The recoil ejection of OH from the surface of GaAs (110) bearing one OH on every topmost Ga atom and one H on every topmost As atom (1.35 nm² cell, 0 K, initial velocity along the outward normal given to the whole OH unit, which is anchored by 1 O-Ga bond and whose O sits 0.49 Å below the top atom) was studied in r2SCAN meta-GGA (remark: not checked against measurements), where its frozen-atom removal energy (to take neutral OH far away with every atom frozen) equals 4.22 eV.
A Cu(Ge) center in argutite (GeO2) (spin state with total moment 2 μB for defect charge -1 and 1 μB for defect charge -2) was studied in HISS, where its mass-weighted displacement ΔQ between the charge states (-1/-2) equals 1.14 amu^½ Å and its largest displacement of an atom between the charge states (-1/-2) equals 0.10 Å.
the reaction Ru(cymene)(chd)* → Ru(cyclo[CH2CHCHCHCHCH])(cymene)* + H* on Ru(0001) precovered with 5.0 O per nm² (1.59 nm² cell, chd: 1,3-cyclohexadiene, cymene: p-cymene) was studied in rev-vdW-DF2 (remark: this method missed its lab check on clean surfaces' barriers), where its activation barrier from the adsorbed reactant equals 0.86 eV and its energy of the transition state less that on the clean surface, both relative to the gas equals 0.42 eV.
perovskite LaLuO3 ((110) film at 0% biaxial strain, space group P-1, pseudocubic axes a ≤ b) was studied in PBEsol on r²SCAN+rVV10 geometries (remark: not checked against measurements), where its mean Born effective charge of La along a equals 4.30 e, its mean Born effective charge of La along b equals 3.80 e, its mean Born effective charge of La along c equals 4.30 e, its mean Born effective charge of Lu along a equals 3.84 e, its mean Born effective charge of Lu along b equals 3.79 e and its mean Born effective charge of Lu along c equals 3.84 e.
Within r²SCAN+rVV10, a Zn atom (in HOZn; bonded to O, and to 3 O of the surface) of the adsorbed product of the step O-ZnEt* + H2O → O-Zn(OH)* + C2H6 (earlier: ZnEt2 binds at O-H and loses Et as C2H6) on hydroxylated β-Ga2O3(010) surface with 5.8 terminal and 5.8 bridging OH groups per nm² (0.73 nm⁻² coverage) (remark: the product may have lower forms) is found to have a bond length Zn-O of 1.94 Å, a shortest bond length Zn-O (to the surface) of 1.89 Å, a longest bond length Zn-O (to the surface) of 2.01 Å and a height above the adsorbate-free surface's top heavy atom of -0.2 Å.
an extra Co atom in amorphous LaAlO3 (charge 0, mean over cells' lowest sites) was studied in HSE06 on r²SCAN geometries (remark: not checked against measurements; a learned potential made the glass), where its solution energy (against a free Co atom) equals -1.20 eV.
Within HSE06 hybrid DFT, interstitial O near the a-HfO2/a-In3GaZn2O8 interface (depth 4.3 Å in a-In3GaZn2O8 from interface 2, q = +2: 1 In and 2 O neighbours, q = -2: 3 In and 1 Zn neighbours) (remark: one site in one model) is found to have a net spin moment (charge state 0) of 0.00 μB, a length of the O atom's shortest bond, to O (charge state 0) of 1.488 Å and an intrinsic atomic orbital (IAO) charge of the O atom (charge state 0) of -0.49 e.
Within optB88-vdW//rev-vdW-DF2, the reaction SiHCl3* → SiHCl2* + Cl* on Co/Si-terminated CoSi(100) precovered with 2.6 acac per nm² (1.56 nm² cell, acac: acetylacetonate) (remark: the same calculation in rev-vdW-DF2 missed its lab check on clean surfaces' barriers; a lower path may have been missed; DFT didn't follow the whole path) is found to have an activation barrier from the adsorbed reactant of 1.08 eV, a reverse activation barrier from the separately adsorbed products of 1.90 eV and an energy of the transition state relative to the gas-phase reactant of 0.38 eV.
Within HISS, interstitial H in amorphous Ga-Zn oxide (Ga:Zn = 2:1) (168-atom sample no. 3, Fermi level at the conduction band minimum, against ½H2) (remark: a learned potential made the glass; not checked against measurements) is found to have a formation energy at the most stable site (charge +1) of -0.18 eV and a formation energy at the most stable site (charge -1, counting only the hydride at -1) of -0.21 eV.
An Ag(i) center in TiSi (Pnma, orthorhombic) was studied in PBEsol on r²SCAN geometries (remark: not checked against measurements; it pushes an atom of Si off its site), where its solution energy (against bulk Ag) equals 4.99 eV.
Within r²SCAN+rVV10, SiMe3(NHSiMe3) adsorbed on GaN(0001), with NH2 on three in four of the top Ga atoms and NH3 on the rest (coverage 0.95 per nm², intact) (remark: the slab has an unscreened polarization field) is found to have a shortest nonbonded distance from adsorbate H to surface N of 2.55 Å.
Within GGA-PBEsol, Co (P63/mmc, hexagonal) ([10-11] tensile deformation with full transverse and shear relaxation) is found to have a distance between the Co-Co neighbours that the load stretches most (at 8.1% tensile strain) of 2.710 Å, a distance between the Co-Co neighbours that the load stretches most (at 8.8% tensile strain) of 3.011 Å and a distance between the Co-Co neighbours that the load stretches most (at 10% tensile strain) of 3.123 Å.
Within rev-vdW-DF2, the reaction Ni(iPr-amd)2(g) + AlH3(N(CH3)3)(g) → NiAl(s) + 2 CH3CH(CH3)NC(CH3)NC(CH3)CH3(g) + N(CH3)3(g) + 5/2 H2(g) (iPr-amd: N,N'-diisopropylacetamidinate) (remark: this method missed its lab check, putting depositions too far uphill) is found to have an electronic reaction energy of -0.50 eV, a reaction free energy with each gas at 1 bar (200 °C) of -3.42 eV, a reaction free energy with each gas at 1 bar (300 °C) of -3.95 eV and a reaction free energy with each gas at 1 bar (400 °C) of -4.47 eV.
Within r2SCAN meta-GGA, a Zn atom (bonded to 4 O; 3.18 Å from the defect) at an O vacancy holding one H (charge +1; as H on metal; the missing O was bonded to 1 In, 1 Ga and 1 Zn; nearest metals Ga at 1.7 Å, In at 2.0 Å, Zn at 3.2 Å, Ga at 3.2 Å and In at 3.7 Å) in amorphous multicomponent oxide with In, Ga and Zn cations in a mole ratio of 3:2:1 (remark: such values missed their lab check; a learned potential made the glass; includes a lasting rearrangement of the glass) is found to have a quadrupole coupling C_Q of ⁶⁷Zn of 24.4 MHz and a field-gradient asymmetry η of 0.68.
Within r²SCAN+rVV10//rev-vdW-DF2, AlH(CH3)2(a) → AlH(CH3)(a) + CH3(a) on Al-terminated Al3Ti(110) with 3.6 adsorbed N(CH3)2 per nm² (slab cell with a surface area of 1.4 nm²) (remark: the same calculation in rev-vdW-DF2 missed its lab check on clean surfaces' barriers; the saddle has no imaginary mode on a rigid slab; the layer rearranges into a higher form than its reference, and a lower one may exist; it binds differently on the clean surface; the clean surface's value is doubtful; the top lies below the separated reactants or products) is found to have an energy of the transition state less that on the clean surface, both relative to the gas of 0.41 eV.
Within PBE0-D3(BJ)/SMD//B3LYP-D4, the aqueous cleavage of the B-O bond of BF2-OSi(OH)3 (a cluster model of borosilicate glass) by HO2⁻ (keeping its O-O bond) (explicit solvation by 3 further H2O, 1 mol dm⁻³ etchant, by an associative mechanism) (remark: this method missed its lab check; the change with temperature is unreliable; rough, as its top isn't a saddle) is found to have a log10 of the Eyring rate per bond in s⁻¹ (80 °C, 1 mol/L of etchant) of -2.9.
The Si(Hf)-Si(Hf) complex in o-HfO2 (Pca21, orthorhombic) (charge -1, spin 1/2, about C1 symmetry, nucleus: O with 2 Si at 1.69 to 1.81 Å and 1 Hf at 2.53 Å, 1.69 Å from the atom with the most spin) was studied in PBEsol on HSE06 geometries (remark: this charge is never the stable one; the electron may be partly the host's own), where its isotropic ¹⁷O hyperfine coupling a equals -83.4 MHz, its axial ¹⁷O hyperfine coupling b (A∥ = a + 2b) equals -7.49 MHz and its net spin on the atom (in its Voronoi cell) equals 0.054 electrons.
The reaction Si-O + CH3OH → Si-OCH3 + H-O of one molecule with one Si-O bond in a-HfSiO4 (attack on Si in one SiO4 unit, breaking a representative 1.63 Å bond to the O that bridges 1 Si and 1 Hf at 137°) was studied in r²SCAN+rVV10 (remark: this method missed its lab check on reaction energies; a learned potential made the glass; other bonds change too; the search is unsure in glasses with a metal; the attacked bond doesn't fully break), where its reaction energy (from the free gas and the empty glass, negative if favourable) equals 0.76 eV.
Within HSE06 ΔSCF on r²SCAN+rVV10 geometries, an F atom (bonded to Hf) of intact adsorbed HfF4 on hydroxylated anatase TiO2(001) surface (4.7 terminal OH/nm²) (0.78 nm⁻² coverage) (remark: not checked against measurements; the real surface's full reconstruction is left out) is found to have a core-level F 1s binding-energy shift (relative to F bonded to Hf in gaseous HfF4) of -2.91 eV.
Within rev-vdW-DF2 with spin-orbit coupling, a bilayer of WSSe (Se-W-S from the bottom) on WSSe (S-W-Se from the bottom) in AbA BcB stacking (under a vertical pressure of 8 GPa, sites lettered from the bottom, anions in capitals) (remark: not checked against measurements) is found to have a splitting of the top two valence bands at K of 159 meV and a mean electrostatic potential at the upper layer's atoms minus the lower's of -102.4 mV.
Within r²SCAN+rVV10, the Os adatom on single-layer 1T-ZrS2 (remark: this method missed its lab check on barriers; a lower route may have been missed; assumes that the spin changes freely along the path) is found to have a hopping diffusion barrier in the easiest direction of 0.881 eV.
The band of the C-H stretch of CH3 bonded to Si (the lower in wavenumber of 2 such; one mode per cell) at the reacting site after the step SiMe3(NMe2) → SiMe3* + NMe2* on clean β-Si3N4(0001) surface (1.5 nm² per periodic cell) was studied in GGA-PBEsol (remark: the product may have lower forms), where its mean length of the stretching bonds equals 1.108 Å.
Within DD-RSH-CAM, a Ta(Al) center in ordered AlSb0.5As0.5 (P-4m2, tetragonal) (ordered phase of the alloy) is found to have an emission width at 300 K (electron capture at charge +1) of 0.20 eV.
Within PBEsol ΔSCF on r²SCAN+rVV10 geometries, a Hf atom (bonded to 4 N, and to O of the surface) of intact adsorbed Hf(NMe2)4 on non-crystalline Si2N2O with 1.7 NH2, 3.4 OH and 3.4 NH terminations per nm² (0.85 nm⁻² coverage) (remark: not checked against measurements; one small patch, and a learned potential made the glass; the surface is metastable, as it has a lower form; less sure for a transition metal in a compound) is found to have a core-level Hf 4f7/2 binding-energy shift (relative to Hf bonded to 4 N in gaseous Hf(NMe2)4) of 0.04 eV.